DFT results

Q: What does HSE06 on r2SCAN geometries give for an O atom (bonded to 1 In, 1 Ga and 1 Zn; 3.80 Å from the defect) at an O vacancy holding two H (charge 0; as two H on metals; the missing O was bonded to 2 In and 1 Zn; nearest metals In at 2.0 Å, In at 2.1 Å, Zn at 2.2 Å, Ga at 2.9 Å and Zn at 3.3 Å) in a-InGaZnO4 (cooling rate 3 K/ps) (remark: such values missed their lab check; a learned potential made the glass)?
A: The quadrupole coupling C_Q of ¹⁷O is 4.76 MHz.